Simulation summary

La2ZnAl2 [C2/m] was studied in DFT-r2SCAN, where its ω<sub>p</sub> equals 2.14 eV, its rms band velocity at the Fermi level equals 2.97 ×10⁵ m/s, its ρλ equals 34.6 ×10⁻¹⁶ Ω m², its smallest intraband plasma frequency equals 1.86 eV, its ω<sub>p</sub>,max equals 2.36 eV and its ρ × λ (best axis) equals 28.0 ×10⁻¹⁶ Ω m².
Within DFT-r2SCAN, Ba4AuO [I41/a] is found to have an ω<sub>p</sub> of 0.69 eV, an rms band velocity at the Fermi level of 1.30 ×10⁵ m/s, a ρλ of 147 ×10⁻¹⁶ Ω m², a smallest intraband plasma frequency of 0.63 eV, an ω<sub>p</sub>,max of 0.72 eV and a ρ × λ (best axis) of 138 ×10⁻¹⁶ Ω m².
Within DFT-r2SCAN, BaLa2 [I4/mmm] is found to have an ω<sub>p</sub> of 1.93 eV, an rms band velocity at the Fermi level of 2.42 ×10⁵ m/s, a ρλ of 34.5 ×10⁻¹⁶ Ω m², a smallest intraband plasma frequency of 1.60 eV, an ω<sub>p</sub>,max of 2.08 eV and a ρ × λ (best axis) of 30.3 ×10⁻¹⁶ Ω m².
Sr3GaSb [C2/m] was studied in r2SCAN+rVV10, where its ω<sub>p</sub> equals 0.90 eV, its rms band velocity at the Fermi level equals 2.22 ×10⁵ m/s, its ρλ equals 149 ×10⁻¹⁶ Ω m², its smallest intraband plasma frequency equals 0.27 eV, its ω<sub>p</sub>,max equals 1.30 eV and its ρ × λ (best axis) equals 88.7 ×10⁻¹⁶ Ω m².